First-principles data

Q: What does r²SCAN+rVV10 give for ordered In0.75Ga0.25As (P-43m)?
A: The shear modulus of elasticity is 16 GPa and the E-modulus is 39 GPa.

Task: estimate the DFT-r2SCAN result for BaYF5 (C2/c).
Answer: shear modulus of elasticity 33 GPa and E-modulus 86 GPa